First-principles data

According to GGA-PBE, the (105) surface plane of Pt2BeB2 in I4/mmm, No. 139 has a workfunction of 4.81 eV.
At the HSE level, Li3GaGeO5 in C2/m, No. 12 shows a calculated bandgap of 5.91 eV.
According to r2SCAN+rVV10, BeZnPoTe in Pmn2_1, No. 31 has an enthalpy of formation of -0.33 eV/atom.
At the r²SCAN level, Gd3Ni2B2N3 in I4/mmm, No. 139 shows a cell volume per atom of 12.4 Å^3/atom.
At the PBEsol, with faces that a learned potential relaxed and DFT didn't level, CaAl2Si2 in P-3m1, No. 164 (face: (0 0 1)) shows a nanoparticle formation energy ΔEf at a size of 5 nm, using slab models relaxed only with a machine-learned interatomic potential of -0.152 eV/atom.
At the VASP (PBEsol, Makov-Payne) level, threefold vacancy beside Sr in HfO2 at Δμ(O) = −4.5 eV shows a thermal trap depth (1st electron) of 0.977 eV, a U (correlation energy) of 0.812 eV and an E_binding of 1.79 eV.
According to r²SCAN, BaNbAsO5 in Pnma, No. 62 has an area-averaged γ of the equilibrium crystal shape (ECS) of 0.49 J/m2, a percentage area of the main crystallographic form in the equilibrium habit of 54 %, a flatness of the minimum-surface-energy crystal shape of 2.44, a Wulff shape elongation of 1.09, a sphericity of the equilibrium crystal shape of 0.79 and a formation energy E_f of 5 nm NPs of -2.500 eV/atom.
At the GGA-PBE level, the (310) surface of IrBe in Pm-3m shows a surface energy of 2.56 J/m2.
At the HSE level, vacancy-ordered double perovskite thallium zirconium chloride shows a calculated bandgap of 4.52 eV.
At the VASP (PBEsol with hybrid band edges) level, MoSe2, doped with 10^20 cm⁻³ Nb, grown at 1100 °C with anion share 0.65 (remark: an upper limit) shows a log10 of the compensating charge density in e/cm³ of 12.
According to DD-r2SCANH with spin-orbit coupling, NaTlBeF4 in I-4, No. 82 has an offset of the lowest direct gap above the band gap computed with DD-r²SCANH of 0.40 eV.
According to rev-vdW-DF2, LuOI (lutetium oxyiodide) in P4/nmm, No. 129 has a mass density of 7.74 g cm⁻³.
At the r2SCAN+rVV10 level, La3Th2C3 in R-3m, No. 166 (remark: the magnetic order is undecided) shows a total magnetic moment per atom of 0.00 μ_B/atom.
At the r2SCAN+rVV10 level, Ba3NiPd in R3m, No. 160 shows a maximum magnetic moment on an individual atom of 0.31 μ_B, a magnetization of 0.03 T, a Fermi-level spin polarization magnitude of 33 % and an E(lowest non-FM order) − E(FM) of 8.1 meV per magnetic atom.
According to our DFT code (PBEsol), model 706150 of the silicon (001) surface with an extra 1 B, 2 Cl and 1 H has an E_rel (start = 0) of -0.60 eV.
According to GGA-PBEsol, cation-initiated AlSb on GaSb under −2.25% strain has an absolute barrier strain of 2.98 %.
At the RPBE level, the (001) surface plane of ScPt3B in P4mm, No. 99 shows a H adsorption energy (RPBE) of -0.06 eV, a CH3 adsorption energy using the revised PBE functional of Hammer, Hansen and Nørskov of 1.01 eV and a RPBE adsorption energy difference ΔE_H − ΔE_CH3 of -1.07 eV.
At the r²SCAN level, Ni3Cu2Be4Zn2 in I4/mmm, No. 139 (no spin) shows a cell volume per atom of 10.0 Å^3/atom.
At the VASP (PBEsol with hybrid band edges) level, 4H-SiC with aluminum and nitrogen doping concentrations of 10^19.5 and 10^19 cm^-3, respectively, grown at 2200 °C and anion share 1 shows a log10 hole carrier concentration (cm-3) of 15.16, a thermal ionisation energy of the acceptor of 0.354 eV, a log10 of the compensating charge density in e/cm³ of 18.91 and a μ − μ_sat of -0.695 eV.
According to r2SCAN+rVV10, KIr2P2 in I4/mmm has a cell volume per atom of 19.8 Å^3/atom.
According to r²SCAN, K2SiSe3 in C2/m, No. 12 has a mass density of 3.05 g cm⁻³, a decomposition energy (negative if stable) of -15 meV/atom and a crystal binding energy relative to isolated atoms of 3.46 eV/atom.
According to r²SCAN, AuO2 in P42/mnm has a mass density of 10.73 g cm⁻³, a decomposition energy (negative if stable) of 231 meV/atom, a crystal binding energy relative to isolated atoms of 2.93 eV/atom and a N(EF) of 0.28 per eV per atom.
According to GGA-PBE, the (112) surface of Sr5Ge3 in I4/mcm has a surface energy of 0.55 J/m2.
At the r²SCAN level, TiNb7B8S8 in P3m1, No. 156 shows an enthalpy of formation of -1.06 eV/atom.